Computed values

- trigonal NbMo₃S₅Se₃ [P3m1]: SCAN density of states within about 0.4 eV of the Fermi level 0.193 states/eV per atom
- monoclinic Ti₃CN₂ (100) [C2/m], film thickness 4.5 Å: r2SCAN work function 3.74 eV